Calculated properties

Within PBEsol at r²SCAN's lattice, C<sub>As</sub>-Ga<sub>As</sub> in zinc-blende GaAs (Cs-symmetric defect, net charge -1) (remark: the structure may be metastable in r2SCAN; may depend on the cell's size and k-points) is found to have an interatomic distance d_C–Ga from the defect C, averaged over 4 adjacent Ga atoms of 2.034 Å.